r²SCAN predicts that zinc blende BeSe (F4̄3m) (-1.6% biaxial strain in the (110) plane) has a density of 4.340 g/cm³, a mean distance to the nearest neighbour of 2.210 Å, a shortest distance from Se to its first shell of neighbours of 2.210 Å, a longest distance from Se to its first shell of neighbours of 2.230 Å and a strain normal to the (110) plane of 0.806 %. Experiment gives unstrained BeSe (zincblende, F-43m) a density of 4.32 g/cm³ (calculated density).

r²SCAN gives alpha-V2O5 (Pmmn) a density of 3.386 g/cm³, a mean distance to the nearest neighbour of 1.687 Å, a lattice constant a of 3.541 Å, a lattice constant b of 11.52 Å and a mean distance from the V site to its 6 nearest neighbours of 1.986 Å. Experimentally, it has a density of 3.4 g/cm³ (given as relative density) and a = 11.51, c = 4.37 Å (single crystal, on the paper's own axes).

r²SCAN gives RuWCN (Pmn2₁) a density of 12.59 g/cm³, a mean distance to the nearest neighbour of 2.055 Å, a lattice constant a of 2.893 Å, a lattice constant b of 5.744 Å, a lattice constant c of 4.937 Å and a mean distance from the Ru site to its 6 nearest neighbours of 2.232 Å.

r²SCAN predicts that Ta₂Ru₃Al (Cmmm) has a density of 12.85 g/cm³, a mean distance to the nearest neighbour of 2.661 Å, a lattice constant a of 4.373 Å, a lattice constant b of 13.16 Å, a lattice constant c of 3.108 Å and a mean distance from the Ta site to its 14 nearest neighbours of 2.871 Å.

r²SCAN predicts that Ti4CuAl5 (P-6m2) has a density of 4.086 g/cm³, a mean distance to the nearest neighbour of 2.763 Å, a lattice constant a of 2.851 Å, a lattice constant c of 22.52 Å and a mean distance from the Ti site to its 12 nearest neighbours of 2.847 Å.

r²SCAN predicts that ZrSnO4 (C2/c) has a density of 6.591 g/cm³, a mean distance to the nearest neighbour of 2.033 Å, a lattice constant a of 6.858 Å, a lattice constant b of 10.61 Å, a lattice constant c of 5.069 Å and a β of the conventional cell of 131.6 °.

r²SCAN gives RbBaSb (F4̄3m) a density of 3.856 g/cm³, a mean distance to the nearest neighbour of 3.639 Å, a lattice constant a of 8.404 Å and a mean distance from the Sb site to its 8 nearest neighbours of 3.639 Å.

r²SCAN predicts that GaAl₂BAs₄ (R3m) has a density of 4.373 g/cm³, a mean distance to the nearest neighbour of 2.313 Å, a lattice constant a of 3.864 Å, a lattice constant c of 38.24 Å and a mean distance from the As site to its first shell of neighbours of 2.369 Å.

GGA-PBEsol gives MgZnO₂ (C2/c) a density of 4.762 g/cm³, a mean distance to the nearest neighbour of 1.888 Å, a lattice constant a of 11.16 Å, a lattice constant b of 3.038 Å, a lattice constant c of 5.387 Å and a β of the conventional cell of 111.7 °.

HSE gives Cd₄SeSPo₂ (I4̄) a density of 6.280 g/cm³, a mean distance to the nearest neighbour of 2.670 Å, a lattice constant a of 6.393 Å, a lattice constant c of 12.66 Å, a mean distance from S to its 4 nearest neighbours of 2.574 Å and a mean distance from Se to its 4 nearest neighbours of 2.675 Å.

r²SCAN predicts that La₄Pt₃O₈ (I4/mmm) has a density of 9.405 g/cm³, a mean distance to the nearest neighbour of 2.232 Å, a lattice constant a of 4.151 Å, a lattice constant c of 26.00 Å and a mean distance from the Pt site to its 4 nearest neighbours of 2.078 Å.

r2SCAN+D3(BJ) gives GeS₂ (Pa3̄) a density of 4.316 g/cm³, a mean distance to the nearest neighbour of 2.433 Å, a lattice constant a of 5.948 Å and a shortest distance from Ge to another atom of 2.433 Å. As measured, GeS2 (orthorhombic, Fdd2) has a density of 3.01 g/cm³.